Computed values

InGaZnO<sub>4</sub> (P2/m, no. 10), complex formed by a vacant gallium site and a tin-on-gallium substitution, ordered cations, spin moment of 2 μB in the 0 charge state and 1 μB in the -1 charge state / DD-r²SCAN (remark: one charge is never the lowest (negative U); the spin is unsure) / ΔQ (0/-1): 3.58 amu^½ Å / largest single-atom relaxation between charge states 0 and -1: 0.28 Å
monoclinic ZrO<sub>2</sub>, complex formed by an yttrium-on-zirconium substitution and a tantalum-on-zirconium substitution, charge -1, spin 1/2, about C1 symmetry, nucleus: Zr with 7 O at 2.07 to 2.26 Å, 3.46 Å from the atom with the most spin / PBEsol on HSE06 geometries (remark: not checked against measurements) / ⁹¹Zr quadrupole coupling constant C<sub>Q</sub>: -21.4 MHz